- NbTiN₂ in P6̄m2, #187, fixed TiMoN₂ cell: PBEsol ⟨d_NN⟩ 2.133 Å, ⟨d⟩ from the Nb site to its 6 NNs 2.167 Å
- Al₆NiCoRu in P3̄m1, #164, +2% biaxial strain parallel to (0001), zero out-of-plane strain: PBEsol ⟨d_NN⟩ 2.464 Å, minimum first-shell coordination distance d_min of Ru 2.509 Å, longest Ru–X distance (X = first-shell neighbor) 2.557 Å
- MgTi11Si8 in P4/m, +1.6% biaxial strain in the (001) plane, other dimensions held: PBE ⟨d_NN⟩ 2.542 Å, minimum first-shell coordination distance d_min of Si 2.403 Å, longest Si–X distance (X = first-shell neighbor) 2.738 Å
- Ta₃HfC₄ in Pm3̄m, #221, fixed Ta₃NbC₄ cell: PBEsol ⟨d_NN⟩ 2.221 Å, ⟨d⟩ from the Hf site to its 6 NNs 2.221 Å
- PdBaS₂ in Imma, #74, fixed PbPdS₂ cell: r2SCAN ⟨d_NN⟩ 2.511 Å, ⟨d⟩ from the Ba site to its 4 NNs 3.021 Å
- PbSnS2 in Cm, -4.5% biaxial strain in the (010) plane, other dimensions held: PBEsol ⟨d_NN⟩ 2.762 Å, minimum first-shell coordination distance d_min of Sn 2.727 Å, longest Sn–X distance (X = first-shell neighbor) 2.824 Å
- VW₂N₃ in P6̄, #174, fixed Ta₂VN₃ cell: PBEsol ⟨d_NN⟩ 2.024 Å, mean first-shell distance at the W site 2.073 Å
- orthorhombic WP₂, +1.2% shear, axes [010] and [001]: PBEsol ⟨d_NN⟩ 2.268 Å, minimum first-shell coordination distance d_min of W 2.470 Å, longest W–X distance (X = first-shell neighbor) 2.493 Å